## α-cristobalite SiO2(101) with 4.9 single silanols per nm², surface O atom (bonded to H and Si, and to Sn of the adsorbate; donating an H bond to O; level with the adsorbate-free surface's top heavy atom) beside the adsorbed product of the step Sn-O-H* + HfCl4 → Sn-O-HfCl3* + HCl (earlier: SnCl4 binds at O-H and loses Cl as HCl, then H2O replaces the grafted group's Cl with OH, releasing HCl (three times)), coverage 0.61 per nm²
r2SCAN+rVV10 results
remark: the product may have lower forms
interatomic distance between bonded O and H atoms: 0.98 Å
interatomic distance between bonded O and Si atoms: 1.69 Å
substrate–adsorbate bond distance d(O–Sn): 2.26 Å
length of the hydrogen bond donated to oxygen, measured between H and the acceptor: 2.24 Å